Computed values

Formula; Symmetry; Functional; Result
monoclinic CoPdPt3; C2/m; DFT-r2SCAN; "second-order elastic constant C11 299 GPa; second-order elastic constant C12 173 GPa; second-order elastic constant C13 198 GPa; second-order elastic constant C22 389 GPa; second-order elastic constant C23 146 GPa; second-order elastic constant C33 334 GPa"
Ca2Cu3O5; Immm; r²SCAN shifted to the HSE06 gap; "refractive index along the a axis at 589 nm 2.05; RI at 589 nm (along b) 3.09; refractive index n in the crystallographic c direction at λ = 589 nm 2.74"